Computed values

LC-ωPBE-D3(BJ)/SMD//B3LYP-D4 predicts that the Si-H bond cleavage of cluster SiH₂(GeH₃)-H (SiGe model) by F⁻(aq) with NH₄⁺(aq) (explicit solvation by 3 extra waters, 1 molar etchant in preassociated form, associative channel) (remark: this method missed its lab check) has a ΔG‡ at 25 °C (maximum rise in G from the reactants or any prior minimum) of 99.6 kJ/mol and a log10 of the pseudo-first-order Eyring rate constant per bond in s⁻¹ at 25 °C and 1 mol/L preassociated etchant of -4.7.